DFT results

amorphous Ga-Zn mixed oxide with a molar Ga-to-Zn ratio of 1:2, O atom (bonded to 4 Zn; 3.72 Å from the defect) at an O vacancy with one H 3.9 Å away (charge -1; as H on metal; the missing O was bonded to 1 Ga and 3 Zn; the metals nearest to the vacant site are Zn at 1.5 Å, Zn at 1.6 Å, Zn at 1.8 Å, Zn at 2.0 Å and Zn at 3.3 Å) by DFT (r2SCAN) (remark: such values missed their lab check; a learned potential made the glass; metals trap two of the electrons, and in HSE06 such forms are almost never as stable as charge +1) → electric quadrupole coupling constant C_Q of the O-17 nucleus -2.42 MHz, asymmetry ηQ of the quadrupole coupling tensor 0.57
amorphous In-Zn mixed oxide with a molar In-to-Zn ratio of 1:2, O atom (bonded to 3 In; 3.59 Å from the defect) at an O vacancy (charge 0; the missing O was bonded to 2 In and 2 Zn; nearest metals In at 1.5 Å, Zn at 1.9 Å, Zn at 2.4 Å, In at 2.5 Å and Zn at 2.9 Å) by LAK on r²SCAN geometries (remark: such values missed their lab check; a learned potential made the glass; includes a lasting rearrangement of the glass) → electric quadrupole coupling constant C_Q of the O-17 nucleus 4.27 MHz